hexagonal boron nitride, Be–N complex (BeB–NB), at the measured lattice, charge 0, spin 1/2, about Cs symmetry, nucleus: N with 3 B at 1.43 to 1.44 Å, 2.89 Å from the atom with the most spin by r2SCAN on HSE06 geometries (remark: the sign means little, as η is near 1) -> ¹⁴N NQCC -0.24 MHz
aluminum nitride, Os replacing Al (OsAl), charge -1, spin 1, about C3v symmetry, nucleus: N with 4 Al at 1.86 to 1.90 Å, 4.79 Å from the atom with the most spin, mean of 6 alike by r2SCAN on HSE06 geometries -> ¹⁴N NQCC -0.41 MHz, ∫(ρ↑ − ρ↓) dV over the atom's Voronoi cell 0.007 electrons
m-zirconia, N–Nb complex (NO–NbZr), charge -1, spin 1/2, on the O site with 4 Zr at a mean 2.21 Å, about C1 symmetry, nucleus: N with 1 Nb at 2.04 Å and 3 Zr at 2.14 to 2.21 Å, part of the defect, 2.04 Å from the atom with the most spin by r2SCAN on HSE06 geometries -> ¹⁴N NQCC -0.78 MHz, ∫(ρ↑ − ρ↓) dV over the atom's Voronoi cell 0.005 electrons
gallium nitride, Li–Be complex (Li_Ga–Be_i), charge +1, spin 1/2, about Cs symmetry, nucleus: N with 1 Li at 1.93 Å and 3 Ga at 1.95 to 2.03 Å, with the most spin by r2SCAN on HSE06 geometries -> ¹⁴N NQCC 3.24 MHz, ∫(ρ↑ − ρ↓) dV over the atom's Voronoi cell 0.632 electrons
magnesium oxide, N–Na complex (NO–NaMg), charge +3, spin 1/2, about C1 symmetry, nucleus: N with 2 O at 1.36 to 1.37 Å, 3 Mg at 1.96 to 2.35 Å and 1 Na at 2.31 Å, part of the defect and with the most spin by r2SCAN on HSE06 geometries -> ¹⁴N NQCC 5.18 MHz, ∫(ρ↑ − ρ↓) dV over the atom's Voronoi cell 0.528 electrons
monoclinic HfO2 (P21/c), N on O's site next to interstitial Cu, charge -1, spin 1/2, on the O site with 4 Hf at a mean 2.20 Å, about C1 symmetry, nucleus: N with 1 Cu at 2.11 Å and 4 Hf at 2.14 to 2.22 Å, part of the defect, 2.11 Å from the atom with the most spin by r2SCAN on HSE06 geometries (remark: this charge is never the stable one) -> ¹⁴N NQCC 1.16 MHz, ∫(ρ↑ − ρ↓) dV over the atom's Voronoi cell 0.011 electrons
β-silicon nitride (P63/m), C–Hf complex (CSi–HfSi), charge -1, spin 1/2, about Cs symmetry, nucleus: N with 1 C at 1.46 Å and 2 Si at 1.74 to 1.78 Å, 1.46 Å from the atom with the most spin, mean of 2 alike by DD-PBE0 on HSE06 geometries (remark: the sign means little, as η is near 1) -> ¹⁴N NQCC -3.35 MHz
ordered Hf0.5Zr0.5O2 (Pc), N–Sr complex (NO–SrHf), polar orthorhombic phase, Hf and Zr in alternate (001) planes, charge +2, spin 1/2, on the O site with 2 Hf and 1 Zr at a mean 2.11 Å, about C1 symmetry, nucleus: N with 2 O at 1.32 to 1.35 Å, 1 Zr at 2.23 Å, 1 Sr at 2.53 Å and 1 Hf at 2.65 Å, part of the defect and with the most spin by r2SCAN on HSE06 geometries -> ¹⁴N NQCC 4.89 MHz, ∫(ρ↑ − ρ↓) dV over the atom's Voronoi cell 0.549 electrons
germanium, Al–N complex (AlGe–NGe), at the measured lattice, charge -1, spin 1/2, about Cs symmetry, nucleus: N with 1 Al at 1.90 Å and 2 Ge at 1.94 to 1.95 Å, part of the defect, 2.87 Å from the atom with the most spin by r2SCAN on HSE06 geometries (remark: this charge is never the stable one; the sign means little, as η is near 1) -> ¹⁴N NQCC -2.56 MHz
anatase titanium dioxide, Al–N complex (AlTi–NO), charge +1, spin 1/2, about Cs symmetry, nucleus: N with 1 O at 1.33 Å, 1 Al at 1.88 Å and 1 Ti at 1.95 Å, part of the defect and with the most spin by r2SCAN on HSE06 geometries -> ¹⁴N NQCC -5.07 MHz, ∫(ρ↑ − ρ↓) dV over the atom's Voronoi cell 0.630 electrons
θ-alumina, Hf–N complex (HfAl–NO), charge -1, spin 1/2, on the Al site with 6 O at a mean 1.93 Å and the O site with 4 Al at a mean 1.93 Å, about Cs symmetry, nucleus: N with 3 Al at 1.80 to 1.95 Å and 1 Hf at 2.02 Å, part of the defect, 2.02 Å from the atom with the most spin by r2SCAN on HSE06 geometries -> ¹⁴N NQCC -1.40 MHz, ∫(ρ↑ − ρ↓) dV over the atom's Voronoi cell 0.000 electrons